Simulation summary

PBEsol run on Ti-Nb-Pt compound Ti2NbPt3 (Imma) finished: E_f = -0.85 eV atom⁻¹
LDA run on Ir3S2Te4 (C2/m) (remark: doubtful: it includes the strain energy of another functional's geometry) finished: E_f = -0.36 eV atom⁻¹
PET-OMat-S (machine-learned potential) run on Mg2Pb3GeSn2Se8 (C2/m) finished: E_f = -0.60 eV atom⁻¹
PBEsol run on Ag2Al6AsP3Te4 (Fmm2) finished: E_f = -0.37 eV atom⁻¹